First-principles data

compound	space group	system	method	calculated band gap [eV]
Al4 As3 P1	No. 25	-	GW (G₀W₀@PBE)	1.98
C4 Hf1 Ta3	No. 221	at 5 GPa	r2SCAN meta-GGA	0.00